rhombohedral Pb3CdS2Se2 (#160) (-2.25% biaxial strain in the (11-20) plane) was studied in TASK, where its electron effective mass m* equals 0.27 m0.
BaAl2O4 (P6322) (+1.2% biaxial strain in the (0001) plane) was studied in mBJ, where its electron effective mass m* equals 0.51 m0.
Within DFT (PBEsol), orthorhombic barium titanium oxide Ba3Ti2O7 (#44) (-2% biaxial strain in the (010) plane) is found to have an electron effective mass m* of 0.60 m0.
cubic barium lead titanium oxide Ba2PbTiO6 (#225) (+2% biaxial strain in the (001) plane) was studied in vdW-DF-C09 (remark: doubtful), where its electron effective mass m* equals 0.34 m0.
Within DFT (PBEsol), Ga3Al2As4Sb (Cm) (on the lattice of Ga3Al2P4Sb) is found to have an electron effective mass m* of 0.32 m0.
Within DFT (PBEsol), chalcopyrite ZnGeP2 (I-42d) (-0.5% biaxial strain in the (110) plane) is found to have an electron effective mass m* of 0.35 m0.
Within optB88-vdW, CBr3F3Ge (C2/m) (at 2 GPa) is found to have an electron effective mass m* of 1.48 m0.
Within r2SCAN+rVV10, trigonal titanium tin sulfide TiSn2S6 (#162) is found to have an electron effective mass m* of 0.54 m0.
Within r2SCAN+D3(BJ), triclinic HfS2I2 (#2) is found to have an electron effective mass m* of 1.68 m0.
Within DFT (PBEsol), MgB4 (Pnma) (+2.4% biaxial strain in the (100) plane) is found to have an electron effective mass m* of 0.42 m0.
C16H22N2O4S (P1) (at 2 GPa) was studied in optB88-vdW, where its electron effective mass m* equals 1.02 m0.
Within HLE17, tetragonal CdSiN2 (#122) (+2.4% biaxial strain in the (001) plane) is found to have an electron effective mass m* of 0.31 m0.